Simulation summary

compound, space group, case, method, remark, result
slab of orthorhombic Hf0.5Zr0.5O2 between the (001) faces of two tungsten electrodes, -, "Hf atom (bonded to 3 O at 2.03 to 2.10 Å, 2 W at 3.12 to 3.29 Å and 1 Hf at 3.39 Å; 2.3 Å from the defect's centre; 2.1 Å into the orthorhombic Hf0.5Zr0.5O2 from the electrode's outer plane that the polarization points towards) at an O vacancy (4.1 Å into the orthorhombic Hf0.5Zr0.5O2 from the electrode's outer plane that the polarization points towards) in a stack", LAK ΔSCF on r2SCAN geometries, atoms' shifts narrowly missed their lab check; one small model of the interface; the frozen core made Hf's shifts 21% too large in test molecules, "E_B(Hf 4f, with defect) − E_B(Hf 4f, same atom without defect) -0.39 eV"
"C(100)-(2×1):H diamond, singly H-terminated dimer atoms", -, "etch step (*C)2(*CH)CH + H(g) → (*C)(*CH)CH2 + *C• (H• breaking the C-C back bond), 1.01 nm² surface cell", rev-vdW-DF2//r2SCAN+rVV10, not checked against measurements, E_ads of the reactant prior to reaction (more negative = stronger binding) -0.11 eV; energy change from the separated reactants to the product 0.58 eV
Pt2Si, I4/mmm, "isolated 0.2 nm thick (112) slab, 1 atom thick, at 300 K, current in the [11-1] direction", PBEsol on rescaled r2SCAN geometries, not checked against measurements, conductance per unit width in the ballistic limit (Fermi energy shifted by -0.2 eV) 2.55 G₀/nm; conductance per unit width in the ballistic limit (Fermi energy shifted by -0.1 eV) 2.64 G₀/nm; conductance per unit width in the ballistic limit (Fermi energy shifted by +0.1 eV) 2.96 G₀/nm; conductance per unit width in the ballistic limit (Fermi energy shifted by +0.2 eV) 3.22 G₀/nm
hexagonal GaN, -, "Au incorporated on the Ga sublattice, defects of charge -2 at 1×10²⁰ cm⁻³, no scattering by free electrons or holes, mean over crystal directions", r2SCAN + T-matrix and Boltzmann transport, this method missed its lab check on dopants that give free carriers; the defect's scattering is probably a little low, lattice thermal conductivity κ_L at 200 K 89.5 W/m-K; lattice thermal conductivity κ_L at 400 K 59.8 W/m-K; lattice thermal conductivity κ_L at 600 K 46.9 W/m-K
cubic Sc2O3, Ia-3, "H interstitial defect, total spin moment of 1 μB in the 0 charge state and 0 μB in the -1 charge state", DD-r2SCAN, one charge is never the lowest (negative U), ΔQ in the one-dimensional configuration coordinate diagram (0/-1) 2.44 amu^½ Å; maximum atomic displacement between charge states 0 and -1 0.16 Å
polar Pca2₁ phase of Hf0.5Zr0.5O2 with 3.12 cat.% Si and 3.12 cat.% Ce, -, "fully relaxed, single Hf15Zr15SiCeO64 SQS", HSE06, not checked against measurements, theoretical band gap (counting any defect levels) 4.08 eV
bare W(110), -, "C atom (bonded to 3 H and N; one of 2 alike) of intact adsorbed HNMe2, coverage 0.88 per nm²", RPBE ΔSCF on r2SCAN+rVV10 geometries, not checked against measurements, "core-level C 1s binding-energy shift (relative to C bonded to 3 H and N in gaseous HNMe2, after adding the adsorbate-free surface's work function) -0.92 eV"
reaction of the OH⁻ anion with AlCl2(H2O)–OAl(OH)2(H2O) (model compound for Al2O3) that cleaves the Al–O linkage in water, -, "with 3 extra water molecules treated explicitly, 1 mol L⁻¹ etchant, via hydrolysis", r2SCAN-D4/SMD//B3LYP-D4, "this method missed its lab check; the change with temperature is unreliable; the metal has fewer neighbors than in many solids, so may react far more easily than its film; the metal may hold too few waters; ωB97M-V's barriers on metals are below measured ones; forms with a further bridge, which can be much lower, were left out", log10 of the Eyring rate constant per bond (s⁻¹) at 80 °C and 1 M etchant 9.4
(110) surface of α-PdCl2, -, "top Pd atom (originally bonded to 4 Cl) carrying 2 NMe3, 1.55 nm² surface cell", r2SCAN+rVV10, a state may be metastable, QTAIM charge of the Pd atom 0.72 e; total ligand charge from Bader analysis 0.49 e; displacement of the Pd atom toward the vacuum 1.55 Å; bond length from the Pd atom to its nearest bonded surface atom 2.34 Å; number of surface atoms still bonded to the Pd atom 2
amorphous Ga-Zn oxide (Ga:Zn = 1:2), -, "O atom (bonded to 1 Ga and 3 Zn; 3.93 Å from the defect) at interstitial H (charge -1; as H on metal; nearest metals Zn at 1.6 Å, Zn at 1.6 Å, Ga at 3.0 Å, Zn at 3.5 Å and Zn at 3.6 Å)", r²SCAN, "not checked against measurements; a learned potential made the glass; usually not the lowest form at this charge; includes a lasting rearrangement of the glass; without the cell's charged background, about 0.2 eV higher per unit of positive charge; with the core hole its sign may differ", "O 1s BE shift (initial state only) vs. mean O BE of the defect-free film 0.35 eV; O 1s binding energy shift without final-state effects, relative to the same atom in the absence of the defect 0.10 eV"
bare Pt(111), -, "In atom (in CH3In; bonded to C, and to 3 Pt of the surface) of reacted InMe3 (split into CH3In (on Pt) and 2 × CH3 (on Pt)), coverage 0.94 per nm²", PBEsol ΔSCF on r2SCAN+rVV10 geometries, "its lab check passed, but had no case like this; its calibration, in a metal, may not carry over; other products may be lower", In 3d5/2 core-level binding energy relative to E_F (calibrated against one experimental peak) 443.88 eV
"pyridine adsorbed on Ge(100)-(2×1), with one SH and one H on each dimer, and every SH on the same side of the row", -, 0.78 intact molecules per nm², r2SCAN+rVV10, "at best metastable, as a reacted form is lower in r2SCAN+rVV10", surface deformation energy 0.16 eV; E_def(adsorbate) 0.01 eV; interaction energy of the strained adsorbate and surface in the distortion/interaction analysis -0.76 eV; nonlocal dispersion contribution to the adsorption energy -0.28 eV
a-Al2O3 on monolayer MoS2, -, O atom (bonded to 2 Al at 1.71 to 1.72 Å with an angle of 116°; 0.0 Å from the defect's centre; 1.1 Å into the amorphous Al2O3 from the interface) at an O dangling bond (backed by two Al) (charge -1; 1.1 Å into the amorphous Al2O3 from the interface) in a stack, PBEsol ΔSCF on HSE06+D3(BJ) geometries, atoms' shifts narrowly missed their lab check; one small model of the interface; includes a wider rearrangement of the stack, final-state term of ΔE_B(O 1s) relative to the same atom in the defect-free model -0.54 eV
unsupported (110) slab of rutile TiO2 (space group P42/mnm) containing 6 cation layers, -, "p(2×1), clean surfaces, 1 Ce on Ti sites per 38 Å², dopants in the central layers", one-shot HSE06 on r2SCAN+rVV10 orbitals and geometries, not checked against measurements, solution energy (taking up fluorite CeO2 and giving off rutile TiO2) 1.911 eV per Ce
a-SiCN:H with 21 at.% H (modeled as Si46N32C26H28), -, "reaction Si-H + HBr → Si-Br + H2 of one molecule with one Si-H bond, at one 1.49 Å bond picked for a low transition state, with the attacked Si bonded to H at 1.49, N at 1.81, C at 1.94 and C at 2.13 Å, and the leaving H to 1 Si, before the molecule comes", r2SCAN+rVV10, the glass is a bond-switching model, Bader atomic charge Q of the attacked silicon centre 2.63 e; Bader effective charge of the departing H atom -0.67 e
anatase TiO2(001) hydroxylated to 4.7 terminal OH groups/nm², -, "C atom (in C7H20NSi, which has no bond to the surface; bonded to 2 H, N and C; one of 2 alike) of reacted SiMe3(NEt2) (turned into C7H20NSi (with H from the slab, with no bond to the surface)), surface concentration Γ = 0.78 nm⁻²", PBEsol ΔSCF on r2SCAN+rVV10 geometries, not checked against measurements; the real surface's full reconstruction is left out; other products may be lower, "core-level C 1s binding-energy shift (relative to C bonded to 2 H, N and C in gaseous SiMe3(NEt2)) 1.00 eV"
amorphous oxide of In and Ga in the atomic ratio 2:1, -, "Ga atom (bonded to 4 O; to 5 O without the defect; 3.80 Å from the defect) at interstitial H (charge -1; as a hydroxyl; nearest metals In at 2.4 Å, In at 2.5 Å, In at 2.5 Å, In at 2.6 Å and Ga at 3.0 Å)", LAK on r2SCAN geometries, "such values missed their lab check; a learned potential made the glass; metals trap two of the electrons, and in HSE06 such forms are almost never as stable as charge +1; includes a lasting rearrangement of the glass; the sign means little, as η is near 1", ⁷¹Ga QCC (C_Q) 17.8 MHz
gas-phase protolysis Mo(N(CH3)2)4 + (CH3)3CNH2 → Mo((CH3)3CNH)(N(CH3)2)3 + HN(CH3)2, -, -, PBE0-D3(BJ)//ωB97X-D3(BJ), the same calculation in ωB97M-V missed its lab check on transition metals' reaction enthalpies, enthalpy of reaction at 298 K 4.7 kJ/mol
MgZnO2 (Pmc21) with 12.5% of the Zn sites occupied by Sb (2.6×10²¹ cm⁻³), -, "ordered alloy, neutral dopants (periodic supercell), pristine r2SCAN lattice, site symmetry C_s, spin-orbit coupling excluded", r²SCAN, "not checked against measurements; the host is distorted throughout the cell; another form is close in energy, and other methods may prefer it; one dopant per cell can't show mixed charge states", free carriers per dopant in the host bands 0.00
N on O's site with added H near the interface of amorphous Al2O3 on ZnO(11-20), -, 2.3 Å into the ZnO from interface 1, HISS, one site in one model; the passivant doesn't stay bonded at the defect; an unsure charge correction; the same calculation in HSE06 missed its lab check, thermodynamic charge transition level ε(+4/+3) referenced to the ZnO valence band maximum 0.73 eV
"initially bare tetragonal SrTiO3(001), SrO-ended, after adsorbing 5.0 HCl per nm²", -, "removal of one surface atom as SrCl2(g), 1.21 nm² cell", RPBE//r2SCAN+rVV10, "not checked against measurements; a rebuilt layer, which a real surface needn't reach; an upper bound", "ΔE_removal at the most favorable site found, with any ligands drawn from the surface 2.56 eV"
the aqueous cleavage of the B-O bond of B(OH)2-OSi(OH)3 (a cluster model of borosilicate glass) by HF, -, "2 further explicit waters, etchant at 1 mol/L, an alternative to the lowest path found, associative path", PBE0-D3(BJ)/SMD//B3LYP-D4, this method missed its lab check, "overall free-energy barrier ΔG‡ (25 °C, largest climb from the reactants or any earlier minimum) 57.8 kJ/mol"
CaMgSi2O6 (amorphous), -, one H2O molecule, rev-vdW-DF2 on r2SCAN+rVV10 geometries, "not checked against measurements; a learned potential made the glass; for the intact gas, which may also react with the glass; in some cells the gas reacts beyond the saddle, or a lower path may be missing, or one of the path's saddles is unconfirmed, so the barrier may be too low", "energy barrier for permeation from the gas phase to the highest saddle point on the most favourable path through the glass, median across 5 simulation cells 0.53 eV; median diffusion activation energy E_D (5 cells, maximum along the most favourable pathway through the glass, measured from the most stable site) 1.72 eV"
interstitial H near the interface of HfO2/SiO2 on Si0.75Ge0.25(001) strained to Si, -, "1.4 Å into the amorphous SiO2 from interface 4, the lower (001) face of Si0.75Ge0.25 against SiO2, bonded to 1 Si at charge +1, bonded to 1 Si at charge -1", HSE06, one site in one model; its rebonding leaves an atom further out short of a bond; this method missed its lab check, thermodynamic charge transition level ε(+1/0) referenced to the Si0.75Ge0.25 valence band maximum 0.19 eV; (+1/0) charge transition level below the CBM of Si0.75Ge0.25 0.73 eV; (+1/0) charge transition level above the VBM of amorphous HfO2 3.69 eV; E_CBM(a-HfO2) − ε(+1/0) 1.86 eV; (+1/0) charge transition level above the VBM of amorphous SiO2 4.28 eV; E_CBM(a-SiO2) − ε(+1/0) 3.19 eV
amorphous In-Ga oxide (In:Ga = 1:2), -, "Ga atom (bonded to 4 O; 2.90 Å from the defect) at an O vacancy holding one H (charge +1; as H on metal; the missing O was bonded to 1 In and 2 Ga; nearest metals Ga at 1.9 Å, In at 2.2 Å, Ga at 2.3 Å, Ga at 3.1 Å and Ga at 3.7 Å)", r²SCAN, "not checked against measurements; a learned potential made the glass; without the cell's charged background, about 0.2 eV higher per unit of positive charge; with the core hole its sign may differ", "Ga 1s BE shift (initial state only) vs. mean Ga BE of the defect-free film 0.26 eV; Ga 1s binding energy shift without final-state effects, relative to the same atom in the absence of the defect 0.07 eV"
α-Al2O3, R-3c, "Au interstitial defect, at the lowest point of the migration energy curve", HSE06, not checked against measurements, "lowest principal elastic dipole moment at charge +1 and E_F = E_v (positive sign: defect expands the lattice) 29.3 eV; elastic dipole tensor, middle principal component, q = +1, E_F at VBM, positive if the defect expands the lattice 33.5 eV; largest elastic dipole eigenvalue at charge +1, Fermi energy at the valence-band maximum (positive if the lattice expands) 51.8 eV"
near-interface As vacancy in Al2O3/In0.5Ga0.5As(110), -, "0.6 Å into the In0.5Ga0.5As from interface 1, the upper (110) face of In0.5Ga0.5As against Al2O3, at a site bonded to 1 Al + 2 Ga + 1 In", TASK, one site in one model; a metastable level in HSE06; the same calculation in HSE06 missed its lab check, thermodynamic charge transition level ε(+1/0) referenced to the In0.5Ga0.5As valence band maximum 0.34 eV
ScN, Fm-3m, "cleavage on the (211) plane, with a stepped cut in a cell of 6.36 × 7.79 Å", r2SCAN+rVV10 on r2SCAN geometries, not checked against measurements; may depend on the slab's thickness, "Griffith work of fracture after relaxation (both fracture surfaces together, lowest-energy structure identified by r2SCAN) 6.14 J/m2"
reaction Si2H6* → SiH3SiH2* + H* on Ni-terminated δ-Ni2Si(100) (axes b < a < c) precovered with 13.4 Si per nm², -, surface cell area 1.05 nm², harmonic transition-state theory on rev-vdW-DF2, this method missed its lab check on clean surfaces' barriers; the surface itself rearranges, "log10(k_1/s⁻¹), forward step, T = 200 °C 7.2; log10(k_1/s⁻¹), forward step, T = 300 °C 8.0; log10(k_1/s⁻¹), forward step, T = 400 °C 8.6; 300 °C reverse rate constant per site at unit coverages, log10(k/s⁻¹) -3.1; log10 of the reactive uptake coefficient per gas-surface collision at T = 300 °C -3.4"
Mo(110) with one threefold-site O atom per two top-layer Mo atoms (2×1 periodicity), -, "W atom (in Cl4W; bonded to 4 Cl, and to 2 O of the surface) of reacted WCl5 (split into Cl4W (on Mo and O) and Cl (on Mo)), surface concentration Γ = 0.89 nm⁻²", RPBE ΔSCF on r2SCAN+rVV10 geometries, "its lab check passed, but had no case like this; its calibration, in a metal, may not carry over; other products may be lower; about the mean of a spin-split line; less sure for a transition metal in a compound", W 4f7/2 core-level binding energy relative to E_F (calibrated against one experimental peak) 32.76 eV
amorphous oxide of In and Zn in the atomic ratio 1:5, -, "Zn atom (bonded to 5 O at 2.00 to 2.16 Å), non-defective cell, melt-quench realization 3", r²SCAN, such values missed their lab check; a learned potential made the glass, electric quadrupole interaction constant C_Q(⁶⁷Zn) 19.0 MHz; quadrupolar asymmetry 0.62
gas-phase ion-pair formation e⁻ + CoEt(CO)4 → Co(CO)4⁻ + C2H5⁺ + e⁻, -, -, ωB97M-V//ωB97X-D3(BJ), not checked against measurements; the double hybrid and the other functionals disagree, thermodynamic energy threshold E_thr at 0 K 7.18 eV